Computed values

AuIr3O8 (Cmmm); r²SCAN; density: 11.34 g/cm³; energy above competing phases: 80 meV/atom; cohesive energy: 4.62 eV/atom; states at Fermi level: 0.47 per eV per atom
Mg₁₅NiO₁₆ (R-3m, No. 166); r2SCAN+U; volume: 9 Å³ per atom
BaZn₃S₄ (I-42m, No. 121); r²SCAN (remark: without LO-TO splitting); highest zone-center phonon frequency: 342 cm⁻¹
HP-Bi₂O₃; r2SCANh, of the electrons alone, at long wavelengths; birefringence: 0.039; refractive index: 2.444 [expt.: Bi2O3 (P21/c): refractive index 2.48 (at 580 nm)]
YTiRuO6 (P21/m); r²SCAN; density: 4.88 g/cm³; energy above competing phases: 36 meV/atom; cohesive energy: 6.18 eV/atom
SmCuO3 (Pnma); r2SCAN+U with independent particles and r2SCAN+U's gap, at long wavelengths; long-wave birefringence by independent particles: 0.585; long-wave refractive index by independent particles: 3.12
Be₂Si₈C₉ (P-4m2, No. 115); HSE06; calculated least direct gap: 1.57 eV
LiGe (Cmcm); r²SCAN; bulk modulus: 34 GPa
Ba₃Al₂Sb₄ (C2/c, No. 15), temperature: 900, bands: hse06, carriers: holes, doping: 19; phonons at Γ and the response to a field (r2SCAN); static permittivity, as AMSET was given it: 17.8; polar phonon's effective energy: 15 meV
chalcopyrite MgSiAs₂ (I-42d, No. 122); DD-RSH-CAM with spin-orbit coupling; calculated excess of the least direct gap over the band gap by DD-RSH-CAM: 0.00 eV
ordered Sn₀.₅Ge₀.₅Se (Pmn2₁, No. 31); r2SCAN, averaged at 300 K, over all directions; mean hole mass: 0.28 mₑ
TaMo (Pm-3m); r²SCAN; bulk modulus: 242 GPa
YMgB₄ (Cmmm, No. 65), (111) slab; r²SCAN; surface energy: 2.1 J/m²
TlNi₄O₈ (I4/m, No. 87), (121) slab; r²SCAN; work function: 5.4 eV
LiY₄N₄ (I4/mmm, No. 139); r²SCAN; volume: 15 Å³ per atom
YCuZn₄ (P-6m2, No. 187); r²SCAN; resistivity at 300 K: 16 μΩ cm